formula  case  functional  remark  energy of dissociation at 0 K [eV]
Cl⁺ elimination from IrH₂Cl₂⁺ in vacuum to yield IrH₂Cl  -  ωB97M-V//ωB97X-D3(BJ)  not checked against measurements  6.92
gas-phase reaction WO₂Br₂⁻ → WOBr₂⁻ + O  -  ωB97M-V//ωB97X-D3(BJ)  not checked against measurements  7.18
the gas-phase dissociation TiCl2(OEt)⁺ → TiCl(OEt) + Cl⁺  -  ωB97M-V//ωB97X-D3(BJ)  not checked against measurements  9.46
gas-phase dissociation iPrCp⁺ (rearranged) → C5H4 (SMILES [C]1C=CC=C1) + iPr⁺  parent molecule: isopropylcyclopentadienyl radical  ωB97M-V//ωB97X-D3(BJ)  not checked against measurements  4.55
gas-phase dissociation RuCpEt⁻ → RuEt + Cp⁻  -  ωB97M-V//ωB97X-D3(BJ)  not checked against measurements; a species has a lower, rearranged form  2.86
gas-phase reaction ZrHCl⁻ → ZrCl⁻ + H  -  ωB97M-V//ωB97X-D3(BJ)  not checked against measurements  3.12
H⁺ elimination from HOCO⁺ in vacuum to yield CO₂  parent molecule: hydroxyformyl radical  ωB97M-V//ωB97X-D3(BJ)  not checked against measurements  5.46
gas-phase dissociation ZrCl(OEt)⁻ → ZrCl + OEt⁻  -  ωB97M-V//ωB97X-D3(BJ)  not checked against measurements; a ground state's spin is unsure  4.74
gas-phase dissociation TiCp2Me2⁻ → TiCpMe2⁻ + Cp  -  ωB97M-V//ωB97X-D3(BJ)  not checked against measurements  3.30
gas-phase dissociation SiH2(NHMe2)⁺ → SiH(NHMe2) + H⁺  -  ωB97M-V//ωB97X-D3(BJ)  not checked against measurements  10.04
gas-phase dissociation HfCp2(OH)⁺ → HfCp(OH)⁺ + Cp  -  ωB97M-V//ωB97X-D3(BJ)  not checked against measurements  4.97
gas-phase dissociation In(NMe2)⁻ → In + NMe2⁻  -  ωB97M-V//ωB97X-D3(BJ)  not checked against measurements; more diffuse functions might bind the anion more  2.07
unimolecular decomposition of the isolated Sc(OH)₂ cation to Sc(OH) + OH⁺  -  ωB97M-V//ωB97X-D3(BJ)  not checked against measurements; spin-contaminated  12.07
dissociation of CoF₂Cl⁻ into CoFCl and F⁻ in the gas phase  -  ωB97M-V//ωB97X-D3(BJ)  not checked against measurements  3.68
the gas-phase dissociation Hf(SH)4⁻ → Hf(SH)3 + SH⁻  -  ωB97M-V//ωB97X-D3(BJ)  not checked against measurements  3.10
reaction SiClBr₃⁺(g) → SiClBr₂⁺(g) + Br(g)  -  ωB97M-V//ωB97X-D3(BJ)  not checked against measurements  1.03
gas-phase dissociation SnMe3(CH2Ph)⁻ → SnMe3⁻ + CH2Ph  -  ωB97M-V//ωB97X-D3(BJ)  not checked against measurements; the ion is at best metastable  0.53
gas-phase dissociation EtCpH⁺ → C6H7⁺ (SMILES [CH2]C1=CC=CC1) + CH3  parent molecule: 1-ethylcyclopentadiene  ωB97M-V//ωB97X-D3(BJ)  not checked against measurements  2.09
the gas-phase dissociation dmp⁻ → (CH3)2NCH2CH2⁻ + CH2  parent molecule: 3-dimethylaminopropyl radical  ωB97M-V//ωB97X-D3(BJ)  not checked against measurements  4.04
gas-phase dissociation MoMeCl⁻ → MoCl + CH3⁻  -  ωB97M-V//ωB97X-D3(BJ)  not checked against measurements  3.75
reaction GeH₂F₂⁺(g) → GeHF₂⁺(g) + H(g)  -  ωB97M-V//ωB97X-D3(BJ)  not checked against measurements  0.30
gas-phase dissociation PhCOOH⁺ → C7H5O (SMILES O=[C]c1ccccc1) + OH⁺  parent molecule: benzoic acid  ωB97M-V//ωB97X-D3(BJ)  not checked against measurements  8.37
gas-phase dissociation ZnH(vinyl)⁺ → ZnH + C2H3⁺  -  ωB97M-V//ωB97X-D3(BJ)  not checked against measurements  2.74
gas-phase reaction InCl₂(NSi₂H₆)⁻ → InCl(NSi₂H₆)⁻ + Cl  -  ωB97M-V//ωB97X-D3(BJ)  not checked against measurements  2.84